ScInS3 (Cmc21) by r2SCAN+rVV10, without spin-orbit coupling, over all directions => average electron effective mass 1.15 m₀
Li2CaSiO4 (I-42m) by r2SCAN => average electron effective mass 0.52 m₀
lead magnesium tungstate (Fm-3m) by HSE06 with spin-orbit coupling where it matters, over all directions => average electron effective mass 0.72 m₀
BaSrO2 (R-3m) by HSE06 with spin-orbit coupling where it matters, over all directions => average electron effective mass 0.52 m₀
CaY2O4 (Pnma), carriers: both by HSE06 with spin-orbit coupling where it matters, over all directions => average electron effective mass 0.90 m₀
CsInP2S7 (C2) by r2SCAN => average electron effective mass 2.11 m₀
Cd2GaPN4 (I-4) by HSE06 with spin-orbit coupling where it matters, over all directions => average electron effective mass 0.28 m₀
Y3BiS6 (P21/m) by r2SCAN+rVV10, without spin-orbit coupling, over all directions => average electron effective mass 1.16 m₀
ZnHfN2 (P3m1) by HSE06 with spin-orbit coupling where it matters, over all directions => average electron effective mass 0.85 m₀
wurtzite-stannite Ag2HgSnSe4, carriers: electrons by HSE06 with spin-orbit coupling where it matters, over all directions => average electron effective mass 0.07 m₀
Ba2Sn3O8 (C2/m) by r2SCAN, without spin-orbit coupling, over all directions => average electron effective mass 0.39 m₀
La3BeScS7 (P63) by r2SCAN => average electron effective mass 1.20 m₀
Ag2MgSiO4 (I-4) by HSE06 with spin-orbit coupling where it matters, over all directions => average electron effective mass 0.41 m₀
Mg4(CN2)N2 (Pnma) by r2SCAN, without spin-orbit coupling, over all directions => average electron effective mass 0.45 m₀
O3-NaCoO2 (R-3m) by r2SCAN+rVV10, without spin-orbit coupling, over all directions => average electron effective mass 1.30 m₀
Ga2TeS5 (P1) by r2SCAN+rVV10, without spin-orbit coupling, over all directions => average electron effective mass 0.80 m₀
pyrochlore yttrium dititanate (Fd-3m) by HSE06 with spin-orbit coupling where it matters, over all directions => average electron effective mass 1.12 m₀
zinc aluminum telluride (I-4), carriers: electrons by HSE06 with spin-orbit coupling where it matters, over all directions => average electron effective mass 0.29 m₀
pyrochlore erbium hafnate by HSE06 with spin-orbit coupling where it matters, over all directions (remark: without spin-orbit coupling) => average electron effective mass 0.61 m₀
zinc-blende magnesium selenide (F-43m) by r2SCAN+rVV10 => average electron effective mass 0.22 m₀
half-Heusler ScNiSb, carriers: electrons by HSE06 with spin-orbit coupling where it matters, over all directions => average electron effective mass 0.60 m₀
ilmenite NaBiO3 (R-3) by r2SCAN => average electron effective mass 0.41 m₀
TiS3 (P21/m) by r2SCAN => average electron effective mass 0.89 m₀
Cd4BeS5 (I-4) by r2SCAN, without spin-orbit coupling, over all directions => average electron effective mass 0.21 m₀